Calculations on an ordered monolayer of the carboxylic acid C7H6O2 (R-COOH → RCOO* + H*, R = phenyl, H* on a surface anion) on (-111) face of bare monoclinic HfO2 (1-molecule cell, 2.29 molecules/nm²) with BEEF-vdW on rev-vdW-DF2 geometries (remark: not checked against measurements) yield a reaction energy per molecule (from the uncoated surface and the gas, negative if favourable) of -2.33 eV.

Calculations on an ordered monolayer of the thiol C7H8S (R-SH → RS* + ½ H2, R = benzyl) on bare Ru(0001) (4.54 molecules per nm², 2 per cell) with optB88-vdW on rev-vdW-DF2 geometries (remark: not checked against measurements) yield a reaction energy per molecule (from the uncoated surface and the gas, negative if favourable) of -2.51 eV.

With optB88-vdW on rev-vdW-DF2 geometries, we obtain for an ordered monolayer of the alkyne C6H10 (R-C≡CH → RCC* + ½ H2, R = butyl) on bare W(110) substrate (1-molecule cell, 4.72 molecules/nm²) (remark: not checked against measurements) a reaction energy per molecule (from the uncoated surface and the gas, negative if favourable) of -3.84 eV.

Calculations on an ordered monolayer of the amine C18H39N (R-NH2 → RNH2*, R = octadecyl) on (001) face of bare monoclinic WO3 (1-molecule cell, 1.84 molecules/nm²) with optB88-vdW on rev-vdW-DF2 geometries (remark: not checked against measurements) yield a reaction energy per molecule (from the uncoated surface and the gas, negative if favourable) of -3.50 eV.

With r²SCAN+rVV10 on rev-vdW-DF2 geometries, we obtain for an ordered monolayer of C6H6O (R-OH → RO* + ½ H2, R = phenyl) on bare Cu(111) substrate (1-molecule cell, 3.64 molecules/nm²) (remark: not checked against measurements) a reaction energy per molecule (from the uncoated surface and the gas, negative if favourable) of -0.71 eV and a work function of the uncoated surface of 4.95 eV.

With rev-vdW-DF2, we obtain for an ordered monolayer of the phosphonic acid C8H19O3P (R-PO(OH)2 → RPO3H* + H*, R = octyl, H* on a surface anion) on Al2O3(0001) (α phase, clean surface) (1-molecule cell, 5.11 molecules/nm²) (remark: not checked against measurements; protons moved, so the layer isn't quite the equation's product; includes a rearrangement of the surface) a reaction energy per molecule (from the uncoated surface and the gas, negative if favourable) of -3.95 eV and a reaction energy per area (from the uncoated surface and the gas, negative if favourable) of -20.2 eV/nm².

With rev-vdW-DF2, we obtain for an ordered monolayer of the phosphonic acid C6H6F9O3P (R-PO(OH)2 → RPO3H* + H*, R = 1H,1H,2H,2H-perfluorohexyl, H* on a surface anion) on clean (111) facet of Cu2O (1-molecule cell, 1.61 molecules/nm²) (remark: not checked against measurements; a non-stoichiometric surface may be more stable; protons moved, so the layer isn't quite the equation's product; includes a rearrangement of the surface) a reaction energy per molecule (from the uncoated surface and the gas, negative if favourable) of -2.65 eV and a reaction energy per area (from the uncoated surface and the gas, negative if favourable) of -4.3 eV/nm².

Calculations on an ordered monolayer of the thiol C11H24S (R-SH → RS* + ½ H2, R = undecyl) on bare Au(111) (3.92 molecules per nm², 2 per cell) with rev-vdW-DF2 (remark: not checked against measurements; without the metal adatoms that real thiolates bind; without the herringbone reconstruction) yield a reaction energy per molecule (from the uncoated surface and the gas, negative if favourable) of -1.42 eV and a reaction energy per area (from the uncoated surface and the gas, negative if favourable) of -5.6 eV/nm².

Calculations on an ordered monolayer of the amine C8H19N (R-NH2 → RNH2*, R = octyl) on bare Co(0001) (3.81 molecules per nm², 1 per cell) with rev-vdW-DF2 (remark: not checked against measurements) yield a reaction energy per molecule (from the uncoated surface and the gas, negative if favourable) of -1.41 eV, a reaction energy per area (from the uncoated surface and the gas, negative if favourable) of -5.4 eV/nm² and a work function of the uncoated surface of 5.22 eV.

With r²SCAN+rVV10 on rev-vdW-DF2 geometries, we obtain for an ordered monolayer of the phosphonic acid C10H6F17O3P (R-PO(OH)2 → RPO3H* + ½ H2, R = 1H,1H,2H,2H-perfluorodecyl) on bare Mo(110) substrate (1-molecule cell, 2.38 molecules/nm²) (remark: not checked against measurements) a reaction energy per molecule (from the uncoated surface and the gas, negative if favourable) of -3.61 eV and a work function of the uncoated surface of 4.76 eV.

Calculations on an ordered monolayer of the carboxylic acid C19H38O2 (R-COOH → RCOO* + H*, R = octadecyl, H* on a surface anion) on (-111) face of bare monoclinic ZrO2 (2-molecule cell, 4.51 molecules/nm²) with rev-vdW-DF2 (remark: not checked against measurements) yield a reaction energy per molecule (from the uncoated surface and the gas, negative if favourable) of -3.35 eV and a reaction energy per area (from the uncoated surface and the gas, negative if favourable) of -15.1 eV/nm².

Calculations on an ordered monolayer of the thiol C2H6S (R-SH → RS* + H*, R = ethyl, H* on a surface anion) on bare anatase TiO2(101) (5.17 molecules per nm², 2 per cell) with r²SCAN+rVV10 on rev-vdW-DF2 geometries (remark: not checked against measurements; protons moved, so the layer isn't quite the equation's product) yield a reaction energy per molecule (from the uncoated surface and the gas, negative if favourable) of -0.97 eV.